DFT results

compound & space group & case & method & result & experiment \\
\hline
sodium metaborate & P2$_{1}$/c, monoclinic & - & DFT (PBEsol) & volumetric mass density 2.081 g/cm³; ⟨d$_{NN}$⟩ 1.588 Å; a-axis length 6.143 Å; b lattice parameter 4.479 Å; cell length c 8.086 Å; cell angle beta (conventional cell) 109.2 deg & NaBO2 (hexagonal, R-3c): density 2.464 g/cm³ \\
CoMo$_{2}$Ru$_{3}$ & Cm, monoclinic & - & DFT (PBE) & mean density of states in a window of roughly ±0.2 eV centred on E$_{F}$ 1.049 states/eV per atom & - \\
MoPb2 & P6422 & -1.5% uniaxial strain along [1-100] & DFT (PBEsol) & average volume per atom 21.3 Å^3/atom & - \\
AuGaLi & F$\bar{4}$3m, cubic & - & DFT (PBEsol) & elastic stiffness c44 4.23 GPa; Poisson's ratio (Voigt–Reuss–Hill average) 0.467; longitudinal wave speed c$_{L}$ in a polycrystal 2.896 km/s; transverse sound velocity v$_{t}$ of the polycrystalline aggregate 0.726 km/s; Debye temperature (elastic) 94.04 K & - \\
LaOBiS2 & P4/nmm & +1.5% uniaxial strain along [110], other dimensions held & PET-MAD-S 1.6+D3(BJ) (machine-learned potential) & lowest ω$_{opt}$(Γ) (< 0 if imaginary) -56.98 cm^-1 & - \\
BiKO$_{2}$ & R$\bar{3}$m, rhombohedral & - & MACE-MPA-0 (machine-learned potential) & lowest ω$_{opt}$(Γ) (< 0 if imaginary) -74.93 cm^-1 & - \\
Al$_{2}$NbNi & I$\bar{4}$m2, tetragonal & shear strain of +3% between the [110] and [001] directions & MACE-MPA-0 (machine-learned potential) & elastic strain energy 2.015 meV/atom; stress in shear 1.453 GPa & - \\
Co$_{3}$PdSi$_{4}$ & R3, rhombohedral & - & DFT (PBE) & calculated band gap 0.00 eV & - \\